Simulation summary

compound & symmetry & theory & result \\
\hline
Ga$_9$Ru$_3$La$_2$ & Cmcm, #63 & r2SCAN & Bader volume averaged over La sites 20.8 Å³; Bader volume averaged over Ru sites 20.1 Å³; Bader volume averaged over Ga sites 16.0 Å³ \\
Ir$_2$NiSe$_4$ & Fd$\bar{3}$m, #227 & r2SCAN & Bader volume averaged over Ni sites 14.9 Å³; Bader volume averaged over Ir sites 17.0 Å³; Bader volume averaged over Se sites 21.0 Å³ \\
Pa$_2$CrCdO$_8$ & I$\bar{4}$, #82 & r2SCAN & Bader volume averaged over Cd sites 13.8 Å³; Bader volume averaged over Cr sites 7.8 Å³; Bader volume averaged over Pa sites 15.0 Å³; Bader volume averaged over O sites 12.5 Å³ \\
Sc2N & R-3m & r2SCAN & Bader volume averaged over Sc sites 13.2 Å³; Bader volume averaged over N sites 15.2 Å³ \\
Cr$_2$FeBaO$_8$ & C2/m, #12 & r²SCAN+U & Bader volume averaged over Ba sites 25.2 Å³; Bader volume averaged over Fe sites 8.7 Å³; Bader volume averaged over Cr sites 7.3 Å³; Bader volume averaged over O sites 16.3 Å³ \\
C₁₀H₁₅CaNO₉P₂ & No. 2 & r²SCAN+rVV10 & Bader volume averaged over Ca sites 11.9 Å³; Bader volume averaged over C sites 10.1 Å³; Bader volume averaged over P sites 3.4 Å³; Bader volume averaged over O sites 17.9 Å³; Bader volume averaged over N sites 8.5 Å³; Bader volume averaged over H sites 4.7 Å³ \\
HgCu$_2$GeSeS$_3$ & Cm, #8 & r2SCAN & Bader volume averaged over Cu sites 14.2 Å³; Bader volume averaged over Hg sites 24.2 Å³; Bader volume averaged over Ge sites 14.3 Å³; Bader volume averaged over Se sites 27.1 Å³; Bader volume averaged over S sites 23.8 Å³ \\
RuPuAgO$_6$ & C2/c, #15 & r²SCAN+U & Bader volume averaged over Ag sites 16.3 Å³; Bader volume averaged over Pu sites 15.4 Å³; Bader volume averaged over Ru sites 10.0 Å³; Bader volume averaged over O sites 13.0 Å³ \\
Ca2Pt6Sb & C2/m & r2SCAN & Bader volume averaged over Ca sites 12.7 Å³; Bader volume averaged over Pt sites 21.3 Å³; Bader volume averaged over Sb sites 17.9 Å³ \\
RbAcS$_2$O$_8$ & P$\bar{1}$, #2 & r2SCAN & Bader volume averaged over Rb sites 23.8 Å³; Bader volume averaged over Ac sites 21.6 Å³; Bader volume averaged over S sites 3.4 Å³; Bader volume averaged over O sites 15.4 Å³ \\
NaZnRhF6 & P-31c & r2SCAN & Bader volume averaged over Na sites 8.3 Å³; Bader volume averaged over Zn sites 8.8 Å³; Bader volume averaged over Rh sites 12.1 Å³; Bader volume averaged over F sites 14.5 Å³ \\
InZn$_3$Y$_2$ & Fmmm, #69 & r2SCAN & Bader volume averaged over Y sites 16.9 Å³; Bader volume averaged over Zn sites 21.8 Å³; Bader volume averaged over In sites 29.1 Å³ \\
Ni$_2$AgTe$_3$ & P$\bar{3}$m1, #164 & r2SCAN & Bader volume averaged over Ag sites 21.5 Å³; Bader volume averaged over Ni sites 13.2 Å³; Bader volume averaged over Te sites 28.3 Å³ \\
LaMg6Sn6 & Immm & r2SCAN & Bader volume averaged over La sites 24.8 Å³; Bader volume averaged over Mg sites 7.4 Å³; Bader volume averaged over Sn sites 42.6 Å³ \\
Zr$_3$Cd$_3$AgF$_{20}$ & P6$_3$/m, #176 & r2SCAN & Bader volume averaged over Ag sites 15.2 Å³; Bader volume averaged over Cd sites 14.0 Å³; Bader volume averaged over Zr sites 9.5 Å³; Bader volume averaged over F sites 15.4 Å³ \\
TiPt2Cu & I4/mmm & r2SCAN & Bader volume averaged over Ti sites 8.8 Å³; Bader volume averaged over Pt sites 18.5 Å³; Bader volume averaged over Cu sites 11.1 Å³ \\
InSr & Pmma, #51 & r2SCAN & Bader volume averaged over Sr sites 22.0 Å³; Bader volume averaged over In sites 44.1 Å³ \\
Ti2CoNiPt2Zn2 & P-4m2 & r2SCAN & Bader volume averaged over Ti sites 9.2 Å³; Bader volume averaged over Co sites 13.2 Å³; Bader volume averaged over Ni sites 13.4 Å³; Bader volume averaged over Pt sites 21.1 Å³; Bader volume averaged over Zn sites 11.4 Å³ \\
V$_3$Ta$_2$Ge & P6$_3$/mmc, #194 & r2SCAN & Bader volume averaged over Ta sites 17.3 Å³; Bader volume averaged over V sites 12.3 Å³; Bader volume averaged over Ge sites 17.8 Å³ \\
LaPdAl & Pnma & r2SCAN & Bader volume averaged over La sites 22.6 Å³; Bader volume averaged over Pd sites 28.3 Å³; Bader volume averaged over Al sites 15.0 Å³ \\
GdSb & Fm$\bar{3}$m, #225 & r²SCAN+rVV10 & Bader volume averaged over Gd sites 19.3 Å³; Bader volume averaged over Sb sites 41.3 Å³ \\
PdY$_2$Ca & P4/mmm, #123 & r2SCAN & Bader volume averaged over Ca sites 20.4 Å³; Bader volume averaged over Y sites 31.7 Å³; Bader volume averaged over Pd sites 34.9 Å³ \\
BaFe2Ga3 & Cmcm & r2SCAN & Bader volume averaged over Ba sites 26.3 Å³; Bader volume averaged over Fe sites 14.9 Å³; Bader volume averaged over Ga sites 19.4 Å³ \\
ThBaLi$_2$Br$_8$ & P2/m, #10 & r²SCAN+rVV10 & Bader volume averaged over Li sites 4.2 Å³; Bader volume averaged over Ba sites 28.7 Å³; Bader volume averaged over Th sites 21.4 Å³; Bader volume averaged over Br sites 42.6 Å³ \\
Mg$_2$KCs$_2$F$_7$ & I4/mmm, #139 & r2SCAN & Bader volume averaged over Cs sites 31.8 Å³; Bader volume averaged over K sites 17.4 Å³; Bader volume averaged over Mg sites 4.6 Å³; Bader volume averaged over F sites 14.4 Å³ \\
GeSi & P$\bar{3}$m1, #164 & r2SCAN & Bader volume averaged over Ge sites 22.2 Å³; Bader volume averaged over Si sites 20.6 Å³ \\
Zn$_4$CaSr & F$\bar{4}$3m, #216 & r2SCAN & Bader volume averaged over Sr sites 19.3 Å³; Bader volume averaged over Ca sites 15.0 Å³; Bader volume averaged over Zn sites 22.8 Å³ \\
Pd$_7$Ta & I4/mmm, #139 & r2SCAN & Bader volume averaged over Ta sites 12.5 Å³; Bader volume averaged over Pd sites 15.5 Å³ \\
InMn$_2$Zr$_2$ & Cmmm, #65 & r2SCAN & Bader volume averaged over Zr sites 17.8 Å³; Bader volume averaged over Mn sites 18.3 Å³; Bader volume averaged over In sites 26.1 Å³ \\
Sn$_2$PdLa & Cmcm, #63 & r2SCAN & Bader volume averaged over La sites 24.7 Å³; Bader volume averaged over Pd sites 22.8 Å³; Bader volume averaged over Sn sites 27.0 Å³ \\
C$_6$H$_9$N$_3$S & P$\bar{1}$, #2 & r²SCAN+rVV10 & Bader volume averaged over C sites 9.4 Å³; Bader volume averaged over H sites 5.5 Å³; Bader volume averaged over N sites 13.2 Å³; Bader volume averaged over S sites 29.9 Å³ \\
Zn$_9$PdMn$_2$ & C2/m, #12 & r2SCAN & Bader volume averaged over Mn sites 12.8 Å³; Bader volume averaged over Pd sites 18.0 Å³; Bader volume averaged over Zn sites 13.9 Å³ \\